Calculated properties

* Mn_Al at the metastable Σ5 (310)[001] STGB in θ-CuAl2, substitutional at an Al site 3.0 Å from the GB plane, one solute per 0.91 nm²: r²SCAN (remark: not checked against measurements) solute segregation energy, referenced to a substitutional site in bulk CuAl2 (negative values favour segregation) -0.35 eV